{"compound": "Co3CuN", "space_group": "Pm-3m", "system": "C substituting for N, 1 in 8", "method": "PBEsol+DMFT", "maximum long-time d-shell magnetic moment in the paramagnetic phase [Bohr magnetons]": 0.902, "maximum short-time (τ = 0) d-shell moment [Bohr magnetons]": 1.609}
{"compound": "TiS", "space_group": "P63/mmc", "system": "Ta substituting for Ti, 1 in 18", "method": "PBEsol+DMFT", "maximum long-time d-shell magnetic moment in the paramagnetic phase [Bohr magnetons]": 0.205, "maximum short-time (τ = 0) d-shell moment [Bohr magnetons]": 1.623}
{"compound": "MoNi2Si2", "space_group": "P4/mbm", "method": "PBEsol+DMFT", "maximum long-time d-shell magnetic moment in the paramagnetic phase [Bohr magnetons]": 0.032, "maximum short-time (τ = 0) d-shell moment [Bohr magnetons]": 1.720}
{"compound": "Sc2TiZnN", "space_group": "P4/mmm", "method": "PBEsol+DMFT", "maximum long-time d-shell magnetic moment in the paramagnetic phase [Bohr magnetons]": 0.192, "maximum short-time (τ = 0) d-shell moment [Bohr magnetons]": 1.624, "quasiparticle mass renormalisation": 1.167}
{"compound": "HfFe4Al8", "space_group": "I4/mmm", "method": "PBEsol+DMFT", "maximum long-time d-shell magnetic moment in the paramagnetic phase [Bohr magnetons]": 0.929, "maximum short-time (τ = 0) d-shell moment [Bohr magnetons]": 1.878}
{"compound": "Co3Ni2", "space_group": "R-3m", "system": "(10-11) surface, 4.2 Å film", "method": "PBEsol+DMFT", "maximum long-time d-shell magnetic moment in the paramagnetic phase [Bohr magnetons]": 1.365, "maximum short-time (τ = 0) d-shell moment [Bohr magnetons]": 1.791, "quasiparticle mass renormalisation": 3.204}
{"compound": "Mg5MnS6", "space_group": "C2/m", "method": "PBEsol+DMFT", "maximum long-time d-shell magnetic moment in the paramagnetic phase [Bohr magnetons]": 4.794, "maximum short-time (τ = 0) d-shell moment [Bohr magnetons]": 4.815}
{"compound": "Fe4Co4Ni5", "space_group": "I4/m", "method": "PBEsol+DMFT", "maximum long-time d-shell magnetic moment in the paramagnetic phase [Bohr magnetons]": 2.295, "maximum short-time (τ = 0) d-shell moment [Bohr magnetons]": 2.618}